DFT results

compound	space group	case	theory	remark	result
Pt2S3Te	P3m1	-1.5% biaxial strain in the (0001) plane	r2SCAN+D3(BJ)	-	electronic density of states near the Fermi level (within about 0.2 eV) 0.131 states/eV per atom; energy difference ΔE with respect to the unstrained lattice 5.054 meV atom⁻¹; mean in-plane normal stress in the tension-positive convention -2.652 GPa
NbW	Amm2, orthorhombic	-	LDA	doubtful	electronic density of states near the Fermi level (within about 0.2 eV) 0.636 states/eV per atom